## Cu2NiSiO5 (space group C2/m), gap: HSE06, wavelength: 589, thickness: 500
r²SCAN+U with independent particles and HSE06's gap, at long wavelengths results
independent-particle refractive index in the long-wavelength limit: 1.90
Δn(ω→0) in the IPA: 0.061

## MoYO3 (space group Pnma), gap: HSE06, wavelength: 589, thickness: 500
r²SCAN+U with independent particles and HSE06's gap, at long wavelengths results
independent-particle refractive index in the long-wavelength limit: 2.26
Δn(ω→0) in the IPA: 0.084